Calculated properties

r2SCAN on HSE06 geometries predicts that C on O's site next to Si on Zr's site in monoclinic ZrO2 [P21/c] (charge +1, spin 1/2, on the O site with 4 Zr at a mean 2.21 Å, about C1 symmetry, nucleus: Zr with 7 O at 2.02 to 2.41 Å, 3.39 Å from the atom with the most spin) (remark: this charge is never the stable one; the isotropic part lacks core polarization; in a test radical the isotropic part was over 25% off the all-electron value) has an axial ⁹¹Zr hyperfine coupling b (A∥ = a + 2b) of -1.70 MHz.
DD-PBE0 on HSE06 geometries gives an yttrium–yttrium defect pair (Y(Zr)–Y(Zr)) in ordered Hf0.5Zr0.5O2 [No. 7] (polar orthorhombic phase, Hf and Zr in alternate (001) planes, charge -1, spin 1/2, about C1 symmetry, nucleus: Zr with 7 O at 1.98 to 2.27 Å, 3.09 Å from the atom with the most spin) (remark: this charge is never the stable one; the isotropic part lacks core polarization) an axial ⁹¹Zr hyperfine coupling b (A∥ = a + 2b) of -0.27 MHz.